First-principles data

MnGaSi (space group I4/mmm) (+2% equibiaxial strain in (001), other strain components zero) was studied in HSE06, where its calculated Eg equals 0.00 eV.
RaPdCl₆ (space group R3̄m) was studied in HLE17 (remark: doubtful), where its electron effective mass equals 0.67 m_e.
Within PET-MAD-S 1.6 (machine-learned potential), Tl₃In₂I₅ (space group C2/m) is found to have a ΔHf of -0.78 eV/atom.
Within MN15-L, CaMg2P2 (space group P-3m1) (-3.6% uniaxial strain along [0001], other dimensions held) is found to have a calculated Eg of 1.65 eV.